Simulation summary

Task: estimate the optB86b-vdW result for monolayer PtSSe on monolayer ZrS2, Se-Pt-S from the bottom, in AbC CbA stacking (sites lettered from the bottom, anions in capitals, strained to a common lattice) (remark: not checked against measurements; sensitive to the choice of valence shells).
Answer: energy measured from that of the AbC AcB stacking sequence 76.43 meV per unit cell and interlayer gap Δz between the interfacial atomic planes 3.556 angstrom